Relaxed structures from a DFT study of Ga on P's site at the P core of the 30° Shockley partial in BP (F-43m)

They can include metastable forms and reference structures, such as a clean host or a free molecule. Learned potentials proposed many of the starting structures, and made any amorphous part.

The defect in the dipole's cell (B288GaP287, charge +2), relaxed in r2SCAN with forces of up to 0.14 eV/Å left:
576
Lattice="17.1489 -15.7539 0.7958 16.2748 15.7539 -0.6512 0 0 12.8304" pbc="T T T"
P 10.005 7.538 -0.25
B 11.876 8.187 -0.16
B 22.995 8.193 -0.2
B 13.824 2.944 -0.053
P 13.771 4.91 -0.107
P 19.335 4.911 -0.087
B 15.626 5.561 -0.086
B 21.173 5.573 -0.13
P 15.606 7.526 -0.099
P 21.154 7.531 -0.138
B 17.46 8.177 -0.095
P 17.465 10.142 -0.072
P 11.892 10.165 -0.14
B 13.765 10.806 -0.082
B 19.314 10.794 -0.091
P 17.545 2.289 -0.018
B 19.38 2.949 -0.043
P 13.813 12.774 -0.014
P 19.346 12.759 -0.033
B 15.684 13.431 0.007
P 10.353 -0.338 0.117
B 12.156 0.313 0.056
B 17.626 0.324 0.062
B 10.369 -2.327 0.24
B 21.472 -2.283 0.212
P 23.42 -5.55 0.36
B 8.575 -5.013 0.38
B 25.289 -4.868 0.448
P 8.566 -3.067 0.381
P 25.292 -2.861 0.406
P 6.719 -5.616 0.469
B 4.909 -2.336 0.574
B 27.207 -2.255 0.725
P 4.971 -0.339 0.716
B 3.166 0.332 0.78
P 32.96 -0.337 0.924
B 31.145 0.336 0.971
P 3.36 2.305 0.956
B 5.263 2.938 1.031
P 27.364 -0.285 1.09
P 5.308 4.917 1.106
B 27.599 3.023 1.228
P 27.621 4.967 1.26
B 7.19 5.545 1.254
B 9.069 8.208 1.321
P 9.142 2.235 1.423
P 25.768 2.396 1.409
P 10.96 4.903 1.418
B 23.935 5.61 1.372
P 23.924 7.557 1.38
B 11.011 2.927 1.485
B 22.143 2.967 1.501
P 16.558 4.906 1.528
P 22.105 4.93 1.463
B 12.827 5.558 1.478
B 18.405 5.559 1.517
P 12.81 7.533 1.461
P 18.383 7.521 1.506
B 14.675 8.18 1.5
B 20.228 8.171 1.477
P 14.685 10.149 1.525
P 20.223 10.129 1.497
B 16.546 10.8 1.54
Ga 7.656 -0.481 1.648
B 20.409 0.331 1.64
P 14.763 2.286 1.577
P 20.317 2.297 1.562
B 16.608 2.942 1.575
P 16.587 12.767 1.603
B 18.442 13.426 1.592
B 16.822 -12.772 1.746
P 13.034 -0.34 1.704
P 18.578 -0.329 1.67
P 24.075 -0.275 1.665
B 9.517 0.325 1.693
B 14.865 0.322 1.677
P 14.967 -13.433 1.757
P 16.869 -10.807 1.809
B 18.73 -10.156 1.825
P 18.747 -8.187 1.849
B 15.038 -7.53 1.844
P 15.023 -5.568 1.832
B 16.869 -4.914 1.822
P 11.289 -2.969 1.842
P 16.826 -2.95 1.774
B 13.119 -2.306 1.785
B 18.67 -2.295 1.772
B 13.188 -10.139 1.854
P 13.193 -8.183 1.873
B 20.61 -7.538 1.89
P 20.603 -5.564 1.871
B 11.324 -4.934 1.884
B 22.464 -4.904 1.93
P 22.432 -2.929 1.862
B 24.284 -2.235 1.922
P 24.353 -8.213 2.027
B 9.5 -7.561 1.965
P 9.493 -5.609 1.974
B 7.645 -2.557 2.011
B 25.761 0.535 1.988
P 26.231 -5.551 2.094
B 5.788 -4.99 2.093
P 5.808 -3.027 2.14
B 28.113 -4.924 2.248
P 28.153 -2.949 2.32
B 5.883 0.327 2.34
B 30.052 -2.314 2.39
P 2.26 -0.34 2.372
B 0.44 0.332 2.418
P 30.24 -0.335 2.558
B 28.461 0.337 2.638
P 6.2 2.256 2.647
P 28.513 2.332 2.78
B 8.127 2.858 2.937
P 8.132 4.866 2.9
B 26.7 5.617 2.881
B 24.841 3.113 2.976
P 24.842 5.018 2.972
B 10.005 5.545 2.989
P 10.004 7.538 2.958
B 11.874 8.187 3.05
B 23 8.183 3.009
P 11.961 2.273 3.138
P 23.056 2.335 3.111
P 13.766 4.906 3.103
P 19.338 4.909 3.121
B 15.622 5.558 3.122
B 21.178 5.569 3.078
P 15.604 7.525 3.109
P 21.157 7.528 3.07
B 17.458 8.176 3.113
P 17.464 10.141 3.136
P 11.889 10.168 3.071
B 13.762 10.807 3.13
B 19.315 10.793 3.117
B 23.092 0.353 3.216
P 17.55 2.288 3.189
B 13.816 2.938 3.159
B 19.386 2.946 3.164
P 13.807 12.776 3.199
P 19.349 12.76 3.171
B 15.676 13.431 3.221
P 17.725 -13.438 3.342
P 15.812 -0.332 3.286
P 21.305 -0.317 3.279
B 12.09 0.309 3.304
B 17.645 0.324 3.267
B 14.072 -12.762 3.384
B 19.598 -12.779 3.363
P 14.104 -10.799 3.44
P 19.652 -10.812 3.431
B 15.952 -10.148 3.421
P 15.964 -8.184 3.444
B 17.817 -7.533 3.448
P 17.804 -5.567 3.435
B 14.095 -4.919 3.436
P 14.054 -2.957 3.391
P 19.615 -2.949 3.4
B 15.889 -2.297 3.367
B 21.461 -2.282 3.422
P 10.24 -0.366 3.351
B 21.526 -10.17 3.49
P 10.429 -8.195 3.549
P 21.546 -8.191 3.509
B 12.269 -7.535 3.487
P 12.256 -5.578 3.478
B 19.658 -4.916 3.456
B 10.361 -2.33 3.451
B 23.417 -7.542 3.599
P 23.421 -5.551 3.566
B 8.567 -4.982 3.603
P 8.546 -3.011 3.6
P 25.304 -2.875 3.607
P 6.718 -5.613 3.679
B 25.294 -4.874 3.653
B 4.922 -2.345 3.778
B 27.23 -2.267 3.914
P 5.018 -0.353 3.904
B 25.796 0.531 3.876
B 3.198 0.322 3.994
P 27.474 -0.298 4.19
P 32.936 -0.336 4.155
B 31.115 0.336 4.204
P 3.368 2.304 4.165
B 5.265 2.95 4.235
P 5.308 4.923 4.309
B 27.614 3.028 4.405
P 25.792 2.39 4.479
P 27.626 4.969 4.459
B 7.19 5.546 4.46
B 9.068 8.21 4.53
P 9.114 2.229 4.638
P 10.955 4.894 4.629
B 23.934 5.61 4.604
P 23.925 7.554 4.604
B 10.989 2.918 4.694
B 22.138 2.968 4.72
P 16.559 4.906 4.734
P 22.103 4.929 4.68
B 12.82 5.555 4.686
B 18.405 5.56 4.723
P 12.81 7.529 4.668
P 18.383 7.52 4.713
B 14.674 8.178 4.708
B 20.228 8.173 4.685
P 14.686 10.146 4.732
P 20.225 10.128 4.706
B 16.547 10.799 4.748
P 24.18 -0.27 4.762
P 14.767 2.286 4.782
P 20.314 2.296 4.778
B 16.61 2.942 4.781
P 16.588 12.765 4.808
B 18.442 13.425 4.798
P 13.052 -0.343 4.899
P 18.569 -0.331 4.895
B 14.876 0.322 4.874
B 20.392 0.33 4.87
P 14.96 -13.433 4.972
B 16.817 -12.771 4.959
P 16.867 -10.806 5.018
B 18.728 -10.154 5.034
P 15.024 -5.569 5.041
B 16.869 -4.915 5.031
P 11.295 -2.978 5.045
P 16.825 -2.951 4.984
B 13.123 -2.307 4.989
B 18.667 -2.296 4.983
B 9.274 0.279 4.962
B 13.19 -10.137 5.058
P 13.195 -8.182 5.081
P 18.747 -8.185 5.057
B 15.039 -7.529 5.052
B 20.611 -7.535 5.098
P 20.606 -5.561 5.079
B 11.327 -4.94 5.088
B 22.47 -4.899 5.135
P 22.443 -2.921 5.066
B 24.307 -2.228 5.112
P 24.353 -8.213 5.234
B 9.502 -7.57 5.168
P 9.499 -5.629 5.172
P 26.228 -5.55 5.304
B 5.789 -4.981 5.306
B 7.62 -2.433 5.259
P 5.79 -3.035 5.354
B 28.107 -4.918 5.46
P 28.142 -2.939 5.536
B 5.894 0.316 5.549
B 30.035 -2.308 5.605
P 7.606 -0.535 5.642
P 2.265 -0.342 5.571
B 0.454 0.334 5.618
P 30.153 -0.324 5.794
B 28.309 0.36 5.876
P 6.184 2.275 5.854
P 28.467 2.339 5.993
B 8.12 2.876 6.149
P 8.127 4.873 6.111
B 26.706 5.604 6.088
B 24.902 2.964 6.176
P 24.873 4.937 6.176
B 10.003 5.547 6.197
P 10.003 7.537 6.165
B 22.994 8.192 6.216
P 11.969 2.277 6.338
P 23.082 2.314 6.313
P 13.769 4.908 6.309
P 19.335 4.91 6.329
B 15.624 5.56 6.329
B 21.173 5.573 6.287
P 15.605 7.525 6.317
P 21.155 7.528 6.278
B 11.874 8.187 6.256
B 17.459 8.176 6.321
P 17.464 10.14 6.344
P 11.89 10.164 6.276
B 13.764 10.806 6.334
B 19.314 10.792 6.326
B 23.227 0.357 6.397
P 17.546 2.288 6.398
B 13.819 2.943 6.362
B 19.38 2.949 6.373
P 13.811 12.774 6.402
P 19.338 12.756 6.381
B 15.681 13.431 6.424
P 17.73 -13.437 6.548
P 10.331 -0.366 6.543
P 15.799 -0.333 6.497
P 21.379 -0.319 6.467
B 12.129 0.314 6.481
B 17.628 0.323 6.478
B 14.049 -12.768 6.595
B 19.601 -12.776 6.569
P 14.095 -10.802 6.649
P 19.653 -10.81 6.637
B 15.948 -10.15 6.63
P 17.806 -5.567 6.643
B 14.092 -4.92 6.645
P 14.05 -2.958 6.6
P 19.621 -2.946 6.607
B 15.885 -2.298 6.575
B 21.472 -2.283 6.627
B 21.526 -10.168 6.698
P 15.963 -8.185 6.652
P 21.547 -8.19 6.717
B 12.267 -7.538 6.695
B 17.817 -7.533 6.656
P 12.253 -5.581 6.687
B 19.66 -4.914 6.663
B 10.367 -2.342 6.651
P 10.426 -8.202 6.758
B 23.417 -7.541 6.807
P 23.419 -5.55 6.775
B 8.579 -5.026 6.794
P 8.577 -3.112 6.788
P 25.292 -2.862 6.821
P 6.718 -5.623 6.883
B 25.289 -4.867 6.863
B 4.9 -2.343 6.988
B 27.207 -2.254 7.14
P 4.951 -0.348 7.122
B 3.163 0.334 7.205
P 32.949 -0.336 7.343
B 31.138 0.337 7.388
P 3.36 2.311 7.377
P 27.364 -0.285 7.505
B 5.261 2.951 7.45
P 5.305 4.923 7.519
B 27.599 3.023 7.644
P 27.621 4.966 7.676
B 7.188 5.551 7.67
B 9.068 8.211 7.736
P 9.144 2.242 7.838
P 25.768 2.395 7.826
P 10.962 4.901 7.834
B 23.935 5.611 7.787
P 23.924 7.552 7.795
B 11.003 2.93 7.898
B 22.143 2.967 7.917
P 16.56 4.907 7.943
P 22.106 4.927 7.879
B 12.824 5.561 7.893
B 18.405 5.561 7.932
P 12.812 7.533 7.876
P 18.386 7.522 7.921
B 14.675 8.181 7.916
B 20.23 8.176 7.892
P 14.686 10.15 7.94
P 20.23 10.131 7.912
P 7.671 -0.538 8.008
P 14.765 2.288 7.991
P 20.319 2.296 7.977
B 16.608 2.943 7.989
B 16.547 10.801 7.956
P 16.587 12.767 8.018
B 18.441 13.427 8.008
P 13.034 -0.34 8.116
P 18.58 -0.33 8.085
P 24.076 -0.277 8.081
B 9.386 0.293 8.113
B 14.863 0.323 8.088
B 20.41 0.332 8.054
P 14.965 -13.432 8.174
B 16.819 -12.77 8.163
P 16.868 -10.805 8.225
B 18.728 -10.154 8.241
P 15.024 -5.57 8.248
B 16.87 -4.915 8.238
P 16.826 -2.951 8.19
B 13.116 -2.305 8.198
B 18.67 -2.295 8.187
B 13.187 -10.139 8.27
P 13.193 -8.184 8.289
P 18.747 -8.186 8.265
B 15.038 -7.53 8.26
B 20.61 -7.537 8.306
P 20.604 -5.565 8.287
B 11.323 -4.937 8.298
B 22.464 -4.904 8.345
P 11.291 -2.977 8.259
P 22.432 -2.93 8.278
B 24.283 -2.235 8.337
P 24.353 -8.211 8.443
B 9.501 -7.564 8.381
P 9.494 -5.624 8.388
B 7.648 -2.434 8.377
B 25.761 0.536 8.405
P 26.231 -5.551 8.509
B 5.797 -4.977 8.509
P 5.808 -3.031 8.544
B 28.113 -4.922 8.663
P 28.152 -2.949 8.735
B 6.02 0.297 8.694
B 30.051 -2.314 8.806
P 2.253 -0.34 8.787
B 0.437 0.333 8.832
P 30.237 -0.335 8.975
P 6.214 2.259 9.046
B 28.459 0.338 9.056
P 28.512 2.332 9.196
P 8.133 4.87 9.315
B 26.699 5.618 9.299
B 8.134 2.87 9.352
B 24.84 3.115 9.392
P 24.841 5.017 9.388
B 10.005 5.549 9.404
P 10.004 7.539 9.373
B 23.001 8.187 9.424
P 11.965 2.278 9.548
P 23.057 2.334 9.526
P 13.769 4.909 9.516
P 19.34 4.91 9.535
B 15.623 5.561 9.537
B 21.179 5.572 9.493
P 15.607 7.527 9.524
P 21.159 7.528 9.485
B 11.875 8.189 9.465
B 17.46 8.179 9.528
P 11.889 10.168 9.486
B 13.762 10.808 9.545
B 19.32 10.797 9.531
B 23.092 0.354 9.631
P 17.552 2.289 9.603
B 13.816 2.943 9.571
B 19.387 2.948 9.579
P 17.469 10.143 9.55
P 13.808 12.776 9.615
P 19.357 12.761 9.584
B 15.678 13.431 9.636
P 15.815 -0.332 9.697
P 21.305 -0.318 9.694
B 12.082 0.315 9.702
B 17.646 0.325 9.679
P 17.723 -13.437 9.758
B 14.07 -12.761 9.8
B 19.596 -12.776 9.78
P 19.651 -10.81 9.847
B 15.951 -10.147 9.837
P 14.052 -2.957 9.805
P 19.615 -2.95 9.816
B 15.888 -2.297 9.78
B 21.461 -2.282 9.837
P 10.252 -0.363 9.764
P 14.103 -10.799 9.856
B 21.525 -10.169 9.907
P 15.964 -8.184 9.86
P 21.547 -8.191 9.926
B 12.268 -7.534 9.903
B 17.817 -7.532 9.864
P 12.254 -5.579 9.893
P 17.804 -5.567 9.851
B 14.093 -4.918 9.851
B 19.658 -4.916 9.872
B 10.354 -2.325 9.859
P 10.428 -8.196 9.965
B 23.417 -7.541 10.015
P 23.422 -5.551 9.982
B 8.56 -4.962 9.998
P 8.543 -3.007 9.998
P 25.304 -2.875 10.022
P 6.719 -5.617 10.092
B 25.294 -4.872 10.068
B 4.933 -2.342 10.19
B 27.23 -2.266 10.331
P 5.059 -0.362 10.3
B 25.795 0.531 10.292
B 3.229 0.323 10.375
P 27.474 -0.299 10.606
P 32.938 -0.337 10.569
B 31.117 0.336 10.621
P 3.373 2.302 10.574
B 5.271 2.936 10.647
P 5.311 4.914 10.722
B 27.613 3.029 10.822
P 25.791 2.39 10.894
P 27.626 4.969 10.875
B 7.191 5.546 10.875
B 9.068 8.21 10.945
P 9.129 2.235 11.049
P 10.96 4.899 11.042
B 23.934 5.612 11.02
P 23.924 7.555 11.018
B 10.995 2.926 11.107
B 22.138 2.969 11.135
P 16.561 4.908 11.149
P 22.104 4.93 11.094
B 12.823 5.56 11.101
B 18.406 5.562 11.137
P 12.812 7.531 11.083
P 18.385 7.523 11.128
B 14.676 8.18 11.123
B 20.229 8.176 11.098
P 14.689 10.148 11.146
P 20.229 10.132 11.12
P 24.18 -0.27 11.178
P 14.769 2.288 11.194
P 20.314 2.297 11.193
B 16.611 2.944 11.194
B 16.549 10.8 11.162
P 16.594 12.766 11.222
B 18.451 13.426 11.209
P 13.058 -0.338 11.301
P 18.568 -0.33 11.309
B 14.879 0.323 11.28
B 20.392 0.331 11.285
P 14.96 -13.433 11.387
B 16.816 -12.771 11.374
P 16.867 -10.806 11.434
B 18.728 -10.153 11.45
B 16.868 -4.914 11.446
P 16.824 -2.951 11.398
B 13.119 -2.304 11.4
B 18.667 -2.295 11.398
B 9.305 0.292 11.352
B 13.189 -10.136 11.474
P 13.194 -8.181 11.496
P 18.747 -8.185 11.473
B 15.038 -7.529 11.467
B 20.612 -7.536 11.514
P 15.023 -5.568 11.456
P 20.607 -5.562 11.495
B 11.323 -4.933 11.502
P 11.29 -2.971 11.46
P 22.443 -2.921 11.481
B 24.306 -2.227 11.527
B 9.498 -7.56 11.583
P 9.492 -5.612 11.58
B 22.47 -4.899 11.551
B 7.63 -2.412 11.647
P 24.354 -8.214 11.65
P 26.229 -5.549 11.72
B 5.793 -4.973 11.719
P 5.805 -3.027 11.768
B 28.108 -4.918 11.876
B 5.923 0.307 11.947
P 28.143 -2.94 11.951
B 30.036 -2.308 12.02
P 7.649 -0.515 11.99
P 2.29 -0.344 11.971
B 0.47 0.333 12.025
P 30.155 -0.324 12.209
B 28.31 0.359 12.292
P 6.197 2.264 12.268
P 28.468 2.338 12.408
P 8.131 4.869 12.526
B 26.705 5.607 12.503
B 8.129 2.867 12.564
B 24.901 2.964 12.591
P 24.872 4.939 12.59
B 10.005 5.547 12.612
P 23.082 2.315 12.727
B 23.226 0.357 12.813
P 11.974 2.278 12.751
P 15.797 -0.332 12.911
P 21.377 -0.318 12.882
P 17.733 -13.438 12.959
B 14.049 -12.768 13.01
B 19.602 -12.78 12.98
B 15.948 -10.15 13.045
P 14.048 -2.955 13.014
P 19.62 -2.945 13.021
B 15.884 -2.297 12.989
P 14.095 -10.803 13.064
P 19.654 -10.813 13.051
B 21.529 -10.175 13.112
P 15.962 -8.185 13.067
P 21.548 -8.194 13.132
B 12.266 -7.535 13.11
B 17.817 -7.533 13.072
P 12.25 -5.577 13.101
P 17.805 -5.566 13.058
B 14.09 -4.918 13.059
B 19.661 -4.913 13.078
P 10.424 -8.195 13.171
B 23.418 -7.542 13.222
